La2CaGeCl4 (R-3m) was studied in derived from G0W0@r2SCAN, where its computed Eg (G0W0) equals 1.18 eV.
HfGeSb2Te6 (Cm) (gap: G0W0, wavelength: 1064, thickness: 500) was studied in derived from G0W0@r2SCAN, where its computed Eg (G0W0) equals 0.76 eV.
Within derived from G0W0@r2SCAN, NbNaTe2 (P6_3/mmc) is found to have a computed Eg (G0W0) of 0.81 eV.
Within derived from G0W0@r2SCAN, SnHf2GeTe6 (Cm) (gap: G0W0, wavelength: 1064, thickness: 500) is found to have a computed Eg (G0W0) of 0.64 eV.
Within derived from G0W0@r2SCAN, Sn2TeSe (R3m) is found to have a computed Eg (G0W0) of 0.15 eV.
La2CaGeBr4 (P-3m1) (gap: G0W0, wavelength: 1064, thickness: 500) was studied in derived from G0W0@r2SCAN, where its computed Eg (G0W0) equals 0.78 eV.
Within derived from G0W0@r2SCAN, InP is found to have a computed Eg (G0W0) of 1.45 eV. Experimentally, it has a band gap of 1.29 eV (zincblende, 300 K).